SnGe4Si [C2]
functional: revPBE
volume: 23 Å³/atom